First-principles data

Pd_Si in CsCl-type RuSi(110) (Ru/Si termination, site depth 2.1 Å) by rev-vdW-DF2 (remark: this method missed its lab check on pure metals) -> substitution energy (Pd taken from solid Pd, Si returned to solid Si) 2.13 eV, segregation energy (from the like site 4.2 Å deep, negative if this site is favored) -0.12 eV